With PBEsol, we obtain for K2NaLiPbO4 in Cm (remark: doubtful) a hole mass (harmonic mean over directions) of 3.600 m_e. With r²SCAN+rVV10, we obtain for RhSbO4 in P21/c a hole mass (harmonic mean over directions) of 2.690 m_e. With r²SCAN, we obtain for Mg₃ZnW₄N₈ in C2/m a hole mass (harmonic mean over directions) of 0.430 m_e and an energy of mixing from MgWN2 and ZnWN2 in the P63/mmc structure of -1.472 meV/atom. Calculations on SrCaAl4Po8 in P422 with PBEsol yield a hole mass (harmonic mean over directions) of 0.152 m_e, a highest zone-centre vibration of the computed cell of 323.4 cm⁻¹, an energy of mixing from SrAl2Po4 and CaAl2Po4 in the I422 structure of 0.101 meV/atom, a shear modulus (Hill average) of 15.62 GPa, a Young's modulus (Hill average) of 39.72 GPa and a Poisson's ratio (Hill average) of 0.271.